Calculated properties

| compound | theory | remark | d$_{TS}$(ad–Cu), shortest, lowest-barrier hop [angstrom] | transition-state height above the clean surface's topmost atom, for the lowest-barrier hop [angstrom] | atoms-in-molecules (AIM) charge at the saddle point of the minimum-barrier hop [e] | absolute Hirshfeld spin moment of the adatom at the saddle point of the easiest hop [Bohr magnetons] |
|---|---|---|---|---|---|---|
| single cobalt adatom on Cu(111) whose surface layer is a quarter Ni | r2SCAN+rVV10 | the added element's arrangement is assumed | 2.33 | 1.81 | 0.23 | 2.16 |